{"formula": "RuTiSr2O6", "sg": "I4/m, No. 87", "case": "+2.4% (001) biaxial strain", "xc": "LDA", "near-Fermi-level density of states (DOS, window half-width ≈ 0.2 eV) [states/eV per atom]": 0.389, "spin polarization near EF [%]": -27.24, "highest spin magnetic moment among all atomic sites [μB]": 1.129}
{"formula": "PdMgTe4", "sg": "P21/c, No. 14", "case": "-1% (010) biaxial strain", "xc": "r2SCAN", "near-Fermi-level density of states (DOS, window half-width ≈ 0.4 eV) [states/eV per atom]": 0.426}
{"formula": "ZrHfSi2O8", "sg": "Amm2, No. 38", "xc": "PBE+D3(BJ)", "a [Å]": 3.629, "unit-cell edge length b [Å]": 6.020, "length of lattice vector c [Å]": 12.20, "mass density [g/cm³]": 5.655, "avg. NN distance rNN [Å]": 1.865, "shortest center-to-vertex distance in the O coordination polyhedron [Å]": 1.719}
{"formula": "MoW2O9", "sg": "Cmmm, No. 65", "case": "-1.5% axial strain in the [001] direction", "xc": "PBE", "average volume per atom [Å^3/atom]": 13.8}
{"formula": "hexagonal GeSb4Te7", "sg": "P-3m1", "xc": "LDA", "calculated energy gap [eV]": 0.22, "experiment": "GeSb4Te7 (amorphous): optical gap 0.5 eV (film, optical transmission)"}
{"formula": "MoTi3Si3Ge", "sg": "Pm, No. 6", "case": "[100] axis strained by -3%, remaining dimensions unchanged", "xc": "LDA", "calculated energy gap [eV]": 0.00}
{"formula": "HgZnTe2", "sg": "P3m1", "xc": "PBE", "mass density [g/cm³]": 6.581, "avg. NN distance rNN [Å]": 2.729, "a [Å]": 4.513, "length of lattice vector c [Å]": 7.457, "mean Te-site bond distance (CN = 4) [Å]": 2.777}
{"formula": "CaMgO2", "sg": "Ama2, No. 40", "xc": "PBE", "mass density [g/cm³]": 2.584, "avg. NN distance rNN [Å]": 2.054, "a [Å]": 7.084, "unit-cell edge length b [Å]": 8.375, "length of lattice vector c [Å]": 8.352, "mean Ca-site bond distance (CN = 4) [Å]": 2.241}